First-principles data

diamond cubic Si, Pt_{Si}-Bi_{Si} complex, net spin 0 μB at charge +1 and 1 μB at charge 0 by HISS (remark: the spin is unsure; such values missed their lab check) => Franck–Condon energy E_FC in final charge state +1, from the ground-state geometry of initial charge state 0 0.29 eV, Franck–Condon energy E_FC in final charge state 0, from the ground-state geometry of initial charge state +1 0.19 eV
4H-CSi, P_{C}-Mg_{Si} complex, on the quasi-cubic site of C and the quasi-cubic site of Si, net spin 1 μB at charge 0 and 0 μB at charge -1 by HISS (remark: such values missed their lab check) => Franck–Condon energy E_FC in final charge state 0, from the ground-state geometry of initial charge state -1 0.46 eV, HR factor, q = 0, starting at the q = -1 geometry 7.1, 1D effective phonon energy ħΩ, charge 0, 0/-1 CCD 59 meV, Franck–Condon energy E_FC in final charge state -1, from the ground-state geometry of initial charge state 0 0.50 eV, HR factor, q = -1, starting at the q = 0 geometry 7.2, 1D effective phonon energy ħΩ, charge -1, 0/-1 CCD 63 meV
C [#227], Li_{C}, net spin 2 μB at charge +1 and 3 μB at charge 0 by HISS (remark: the spin is unsure; such values missed their lab check) => Franck–Condon energy E_FC in final charge state +1, from the ground-state geometry of initial charge state 0 0.18 eV, HR factor, q = +1, starting at the q = 0 geometry 1.8, 1D effective phonon energy ħΩ, charge +1, +1/0 CCD 98 meV, Franck–Condon energy E_FC in final charge state 0, from the ground-state geometry of initial charge state +1 0.18 eV, HR factor, q = 0, starting at the q = +1 geometry 1.6, 1D effective phonon energy ħΩ, charge 0, +1/0 CCD 108 meV
2H-WSe2 [P63/mmc], Be on W's site by r2SCAN+rVV10 with HSE06 band edges (remark: a lower state may be missing; unreliable, as a larger cell changes the relaxation energy greatly) => d_FC (hole capture, initial charge state -2) 0.17 eV
α-quartz GeO2, N_{O}, net spin 1 μB at charge 0 and 0 μB at charge -1 by r²SCAN (remark: such values missed their lab check) => Franck–Condon energy E_FC in final charge state 0, from the ground-state geometry of initial charge state -1 1.05 eV, HR factor, q = 0, starting at the q = -1 geometry 29, 1D effective phonon energy ħΩ, charge 0, 0/-1 CCD 30 meV, Franck–Condon energy E_FC in final charge state -1, from the ground-state geometry of initial charge state 0 1.09 eV, HR factor, q = -1, starting at the q = 0 geometry 28, 1D effective phonon energy ħΩ, charge -1, 0/-1 CCD 33 meV
rutile O2Ti, vanadium dopant on a Ti site, net spin 1 μB at charge 0 and 2 μB at charge -1 by HISS (remark: depends on the cell's size; such values missed their lab check) => Franck–Condon energy E_FC in final charge state 0, from the ground-state geometry of initial charge state -1 1.13 eV, HR factor, q = 0, starting at the q = -1 geometry 24, 1D effective phonon energy ħΩ, charge 0, 0/-1 CCD 42 meV, Franck–Condon energy E_FC in final charge state -1, from the ground-state geometry of initial charge state 0 1.39 eV, HR factor, q = -1, starting at the q = 0 geometry 34, 1D effective phonon energy ħΩ, charge -1, 0/-1 CCD 37 meV
m-HfO2, V_{O}-C_{O} complex, on the O site with 4 Hf neighbours at a mean 2.20 Å and the O site with 3 Hf neighbours at a mean 2.08 Å, net spin 0 μB at charge +2 and 1 μB at charge +1, in a metastable form at charge +2 by HISS (remark: one charge is never the lowest (negative U); a lower electronic state was found; such values missed their lab check) => Franck–Condon energy E_FC in final charge state +2, from the ground-state geometry of initial charge state +1 1.63 eV, Franck–Condon energy E_FC in final charge state +1, from the ground-state geometry of initial charge state +2 3.49 eV
HfSiO4 [I41/amd], Ni on Hf's site, net spin 2 μB at charge 0 and 3 μB at charge -1 by DD-r2SCAN (remark: such values missed their lab check) => Franck–Condon energy E_FC in final charge state 0, from the ground-state geometry of initial charge state -1 1.35 eV, Franck–Condon energy E_FC in final charge state -1, from the ground-state geometry of initial charge state 0 5.23 eV
wurtzite AlN, V_{N}-B_{Al} complex, net spin 1 μB at charge +2 and 0 μB at charge +1 by HSE (remark: such values missed their lab check) => Franck–Condon energy E_FC in final charge state +2, from the ground-state geometry of initial charge state +1 1.10 eV, HR factor, q = +2, starting at the q = +1 geometry 29, 1D effective phonon energy ħΩ, charge +2, +2/+1 CCD 34 meV, Franck–Condon energy E_FC in final charge state +1, from the ground-state geometry of initial charge state +2 1.21 eV, HR factor, q = +1, starting at the q = +2 geometry 26, 1D effective phonon energy ħΩ, charge +1, +2/+1 CCD 43 meV
ZB InP, P_{i}, net spin 0 μB at charge +3 and 1 μB at charge +2 by HISS (remark: one charge is never the lowest (negative U); such values missed their lab check) => Franck–Condon energy E_FC in final charge state +3, from the ground-state geometry of initial charge state +2 0.65 eV, Franck–Condon energy E_FC in final charge state +2, from the ground-state geometry of initial charge state +3 0.91 eV
quartz (O2Si) [#154], O_{i}-P_{Si} complex, net spin 0 μB at charge +1 and 1 μB at charge 0, in a metastable form at charge 0 by HISS (remark: a lower electronic state was found; from an extrapolated curve; such values missed their lab check) => Franck–Condon energy E_FC in final charge state 0, from the ground-state geometry of initial charge state +1 5.70 eV
bixbyite In2O3, Te_{O}, net spin 1 μB at charge +3 and 0 μB at charge +2, in a metastable form at charge +3 by DD-r2SCAN (remark: it has rearranged away from the named sites; one charge is never the lowest (negative U); such values missed their lab check) => Franck–Condon energy E_FC in final charge state +3, from the ground-state geometry of initial charge state +2 0.98 eV, Franck–Condon energy E_FC in final charge state +2, from the ground-state geometry of initial charge state +3 1.11 eV
zinc-blende GaAs [F-43m], Zn on Ga's site next to a vacancy of Ga, net spin 0 μB at charge -2 and 1 μB at charge -3 by HSE (remark: the same atoms are lower as another defect; the spin is unsure; a lower electronic state was found; the pair isn't bound at some charges; such values missed their lab check) => Franck–Condon energy E_FC in final charge state -2, from the ground-state geometry of initial charge state -3 0.24 eV, Franck–Condon energy E_FC in final charge state -3, from the ground-state geometry of initial charge state -2 0.89 eV
HfO4Zr [#7], Zn_{Hf}, net spin 1 μB at charge -1 and 0 μB at charge -2 by HSE (remark: one charge is never the lowest (negative U); such values missed their lab check) => Franck–Condon energy E_FC in final charge state -1, from the ground-state geometry of initial charge state -2 1.03 eV, HR factor, q = -1, starting at the q = -2 geometry 29, 1D effective phonon energy ħΩ, charge -1, -1/-2 CCD 29 meV, Franck–Condon energy E_FC in final charge state -2, from the ground-state geometry of initial charge state -1 1.39 eV, HR factor, q = -2, starting at the q = -1 geometry 36, 1D effective phonon energy ħΩ, charge -2, -1/-2 CCD 34 meV
monoclinic ZrO2 [P21/c], vanadium (V, which isn't a vacancy) on Zr's site, net spin 1 μB at charge 0 and 2 μB at charge -1 by r²SCAN (remark: such values missed their lab check) => Franck–Condon energy E_FC in final charge state 0, from the ground-state geometry of initial charge state -1 0.94 eV, HR factor, q = 0, starting at the q = -1 geometry 18, 1D effective phonon energy ħΩ, charge 0, 0/-1 CCD 45 meV, Franck–Condon energy E_FC in final charge state -1, from the ground-state geometry of initial charge state 0 1.05 eV, HR factor, q = -1, starting at the q = 0 geometry 21, 1D effective phonon energy ħΩ, charge -1, 0/-1 CCD 44 meV
BN [F-43m], B on N's site, net spin 0 μB at charge +4 and 1 μB at charge +3 by DD-r2SCAN (remark: one charge is never the lowest (negative U); an unsure charge correction; such values missed their lab check) => Franck–Condon energy E_FC in final charge state +4, from the ground-state geometry of initial charge state +3 1.79 eV, HR factor, q = +4, starting at the q = +3 geometry 23, 1D effective phonon energy ħΩ, charge +4, +4/+3 CCD 73 meV, Franck–Condon energy E_FC in final charge state +3, from the ground-state geometry of initial charge state +4 1.80 eV, HR factor, q = +3, starting at the q = +4 geometry 23, 1D effective phonon energy ħΩ, charge +3, +4/+3 CCD 76 meV
beta-Si3N4 [P63/m], C on N's site next to interstitial H, on the N site with 3 Si neighbours at a mean 1.73 Å, net spin 0 μB at charge +2 and 1 μB at charge +1, in a metastable form at charge +1 by r²SCAN (remark: one charge is never the lowest (negative U); the pair isn't bound at some charges; one charge would lose its carrier to a band; from an extrapolated curve; such values missed their lab check) => Franck–Condon energy E_FC in final charge state +2, from the ground-state geometry of initial charge state +1 1.27 eV, HR factor, q = +2, starting at the q = +1 geometry 19
β-Ga2O3 [C2/m], S on O's site, on the O site with 3 Ga neighbours at a mean 1.91 Å, net spin 1 μB at charge +1 and 0 μB at charge 0 by DD-r2SCAN (remark: one charge is never the lowest (negative U); such values missed their lab check) => Franck–Condon energy E_FC in final charge state +1, from the ground-state geometry of initial charge state 0 1.00 eV, HR factor, q = +1, starting at the q = 0 geometry 29, 1D effective phonon energy ħΩ, charge +1, +1/0 CCD 27 meV, Franck–Condon energy E_FC in final charge state 0, from the ground-state geometry of initial charge state +1 1.11 eV, HR factor, q = 0, starting at the q = +1 geometry 31, 1D effective phonon energy ħΩ, charge 0, +1/0 CCD 29 meV
sapphire (Al2O3), H_{i}-Ga_{Al} complex, net spin 0 μB at charge +1 and 1 μB at charge 0, in a metastable form at charge +1 by HSE (remark: one charge is never the lowest (negative U); such values missed their lab check) => Franck–Condon energy E_FC in final charge state +1, from the ground-state geometry of initial charge state 0 4.33 eV
hexagonal La2O3, Cr_{La}, net spin 0 μB at charge +3 and 1 μB at charge +2 by r²SCAN (remark: such values missed their lab check) => Franck–Condon energy E_FC in final charge state +3, from the ground-state geometry of initial charge state +2 0.94 eV, HR factor, q = +3, starting at the q = +2 geometry 30, 1D effective phonon energy ħΩ, charge +3, +3/+2 CCD 25 meV, Franck–Condon energy E_FC in final charge state +2, from the ground-state geometry of initial charge state +3 1.02 eV, HR factor, q = +2, starting at the q = +3 geometry 32, 1D effective phonon energy ħΩ, charge +2, +3/+2 CCD 27 meV
rock salt MgO, Co_{Mg}, net spin 1 μB at charge +2 and 0 μB at charge +1 by HISS (remark: the spin is unsure; such values missed their lab check) => Franck–Condon energy E_FC in final charge state +2, from the ground-state geometry of initial charge state +1 0.98 eV, HR factor, q = +2, starting at the q = +1 geometry 13, 1D effective phonon energy ħΩ, charge +2, +2/+1 CCD 70 meV, Franck–Condon energy E_FC in final charge state +1, from the ground-state geometry of initial charge state +2 1.03 eV, HR factor, q = +1, starting at the q = +2 geometry 13, 1D effective phonon energy ħΩ, charge +1, +2/+1 CCD 71 meV
N2OSi2 [#36], Mn_{Si}, net spin 3 μB at charge 0 and 4 μB at charge -1 by r²SCAN (remark: such values missed their lab check) => Franck–Condon energy E_FC in final charge state 0, from the ground-state geometry of initial charge state -1 0.86 eV, HR factor, q = 0, starting at the q = -1 geometry 14, 1D effective phonon energy ħΩ, charge 0, 0/-1 CCD 51 meV, Franck–Condon energy E_FC in final charge state -1, from the ground-state geometry of initial charge state 0 0.92 eV, HR factor, q = -1, starting at the q = 0 geometry 16, 1D effective phonon energy ħΩ, charge -1, 0/-1 CCD 50 meV
rhombohedral LaAlO3 [R-3c], vacancy of Al, net spin 3 μB at charge +2 and 2 μB at charge +1 by HSE (remark: the same atoms are lower as another defect; the spin is unsure; from an extrapolated curve; such values missed their lab check) => Franck–Condon energy E_FC in final charge state +2, from the ground-state geometry of initial charge state +1 1.05 eV, HR factor, q = +2, starting at the q = +1 geometry 34
cubic CdTe, V_{Cd}, net spin 0 μB at charge 0 and 1 μB at charge -1 by HSE (remark: one charge is never the lowest (negative U); from an extrapolated curve; such values missed their lab check) => Franck–Condon energy E_FC in final charge state 0, from the ground-state geometry of initial charge state -1 0.97 eV, Franck–Condon energy E_FC in final charge state -1, from the ground-state geometry of initial charge state 0 1.43 eV